Simulation summary

In$_{9}$Zn$_{4}$Sc$_{11}$ [Cmmm, #65] by r²SCAN -> formation energy -0.5 eV/atom
CaBi3 [Cmcm] by r2SCAN+rVV10 -> formation energy -0.4 eV/atom
Ta$_{2}$GeC [R3m, #160] by r²SCAN -> formation energy -0.5 eV/atom
HgCo$_{2}$Gd$_{2}$ [Cmmm, #65] by r²SCAN -> formation energy -0.3 eV/atom
AlCoTa [P$\bar{6}$2m, #189] by r²SCAN -> formation energy -0.3 eV/atom
Ce$_{2}$SCl$_{4}$ [C2/c, #15] by r2SCAN+U -> formation energy -2.7 eV/atom
GaRu$_{2}$Sc [P4/mmm, #123] by r²SCAN -> formation energy -0.5 eV/atom
CeNa$_{2}$SbTe$_{4}$ [P2/m, #10] by r2SCAN+rVV10 -> formation energy -1.0 eV/atom